Calculated properties

crystal & symmetry & method & remark & result \\
\hline
Al2InGa2As5 & Cm & PBEsol+D3(BJ) & - & mean electron effective mass 0.06 m_e \\
TaW2Nb2 & I4/mmm & MACE-MPA-0 (machine-learned potential) & without LO-TO splitting & highest zone-center phonon frequency 237 cm-1 \\
Cd2Mg3ZnS2Se4 & P1 & PBEsol+U & doubtful: it includes the strain energy of another functional's geometry & energy of mixing from CdZn2SSe2 and CdMg2SSe2 in the Imm2 structure 4.380 meV/atom \\
AgAuBi2O4 & C2/m & PBEsol & - & bulk modulus 65 GPa \\
Sc2BiSe & R-3m & r2SCAN & without LO-TO splitting & highest zone-center phonon frequency 224 cm-1 \\
Sr2CAs2ClBr & Cm & HSE06 & - & formation energy -1.0 eV/atom \\
Cd2Si2PAs3 & C2 & MACE-MPA-0 (machine-learned potential) & - & shear modulus (Hill average) 24.87 GPa; Young's modulus (Hill average) 66.38 GPa; Poisson's ratio (Hill average) 0.335; longitudinal speed of sound in a polycrystal 4.637 km/s; transverse speed of sound in a polycrystal 2.312 km/s; elastic Debye temperature 267.9 K \\
RhPtZnCd & Pmmm & PBEsol & - & longitudinal speed of sound in a polycrystal 4.382 km/s; transverse speed of sound in a polycrystal 2.035 km/s; elastic Debye temperature 276.8 K \\